Calculated properties

At the r²SCAN level, HfNbWC3 (space group P3m1) shows a N(E) within ~0.2 eV of EF of 0.339 states/eV per atom.
According to LAK, GaB5N5Sb (space group P3m1) has a N(E) within ~0.4 eV of EF of 0.258 states/eV per atom.
According to PET-OMat-S (machine-learned potential), FeV4TaO12 (space group Cmmm) (remark: not the ground state) has a GH of 101.2 GPa, a modulus of elasticity (Hill average) of 262.6 GPa, a Hill-averaged Poisson ratio of 0.298, an isotropic aggregate VP of 8.029 km/s, a vt (polycrystal) of 4.306 km/s and an elastic-constant Debye temperature TD of 649.8 K.
Experiment gives unstrained ZnO (P63mc) a band gap of 3.4 eV (298 K). At the GW (G0W0 from PBE) level, ZnO (+2% uniaxial deformation along [1-100]) shows a computed direct gap Eg,dir of 1.991 eV.
According to GGA-PBE, a two-dimensional structure of HfSnS4 has a computed E_gap of 0.4 eV.
At the PET-MAD-S 1.6 (machine-learned potential) level, Sr2HfTiO6 (space group P4/mmm) shows a mean atomic volume of 13 Å³ per atom.
According to SevenNet-l3i5 (machine-learned potential), Ga3ScO6 (space group R3) has a lowest zone-center optical phonon frequency (negative if imaginary) of 145.3 cm^-1.
At the LDA level, BaPbFeBiO6 (space group F-43m) (spins alternating (001) planes) shows a maximum site-projected spin moment of 2.770 μ_B.